rock-salt TiC (Fm-3m), dilute Cl solute by DFT (r2SCAN) -> heat of solution of Cl on C's site -0.75 eV, heat of solution of Cl on C's site at saturation 1.77 eV, change of volume by one atom of Cl on C's site 10.1 Å³
monoclinic C4Hf5Ta (C2/m, monoclinic), isolated Cl impurity by DFT (r2SCAN) -> heat of solution of Cl on C's site -0.65 eV, heat of solution of Cl on C's site at saturation 2.34 eV, change of volume by one atom of Cl on C's site 11.1 Å³